hexagonal La2O3 (P-3m1), Co on La's site, charge -1, spin 3/2, about C3v symmetry, nucleus: La with 7 O at 2.37 to 2.84 Å, 3.92 Å from the atom with the most spin, mean of 6 alike; r2SCAN on HSE06 geometries (remark: hardly checked against measurements for such a metal; the isotropic part lacks core polarization); isotropic HFCC for lanthanum-139 3.34 MHz; ¹³⁹La dipolar hyperfine term A_dip (A∥ = A_iso + 2A_dip) 0.45 MHz